First-principles data

## CaAl2Te4 in P4/nbm
GGA-PBEsol results
theoretical smallest direct gap: 1.226 eV

## GeO4Zr in Cmmm, +1.6% biaxial strain in the (010) plane, other dimensions held
DD-r2SCANH results
theoretical smallest direct gap: 3.561 eV